DFT results

- Mo2SeS3, In_Mo (next to 4 S and 2 Se) in a sheet, In doping level: 25%: DFT-PBEsol work function 5.46 eV
- α-Fe(001), 21.3 Å thick film: PBE+rVV10L work function 3.99 eV; vs lab value: work function 4.4 eV ((001) face, approximate value)
- HfTa4C5 in C2/m, (100) surface, 9.1 Å film: DFT-PBEsol work function 4.46 eV
- B2 ZnTi(110), 6.6 Å thick film: optB88-vdW work function 4.47 eV
- AlCo2Ta(110) in P4/mmm, No. 123, 9.8 Å thick film: DFT-PBE work function 4.23 eV
- Hf2Pd, (100) film, about 8 Å thick, with Ag for the outermost Pd: DFT-PBE work function 2.99 eV
- WTa2(100) in Fmmm, No. 69, 9.7 Å thick film: vdW-DF-cx work function 4.12 eV
- AgNi2MgGe2(100) in Pmn21, No. 31, 4.0 Å thick film: DFT-PBE work function 4.11 eV
- CoCuSi2 in Pmn21, (100) surface, 6.8 Å film: DFT-PBE work function 4.72 eV
- MoHfSi(010) in Pnma, No. 62, 3.5 Å thick film: DFT-PBEsol work function 3.98 eV
- CuAl2-type CrSb2(101) in I4/mcm, No. 140, 8.6 Å thick film: DFT-r2SCAN (remark: doubtful) work function 4.43 eV
- Pt4O4SeS3 in P3m1, No. 156, two-dimensional structure, 2-layer-thick film: r2SCAN+rVV10 (remark: doubtful) work function 4.36 eV
- TiAl4 in Immm, (001) surface, 14.0 Å film: DFT (LDA) work function 4.70 eV
- PtTe in R-3m, No. 166, two-dimensional structure, 2-layer-thick film: r2SCAN+rVV10 work function 4.78 eV
- Ni2PAs(11-20) in P-6m2, No. 187, 7.0 Å thick film: MS2 work function 5.10 eV
- ZrHfCo4Si4(010) in C2/m, No. 12, 7.4 Å thick film: DFT-r2SCAN work function 4.58 eV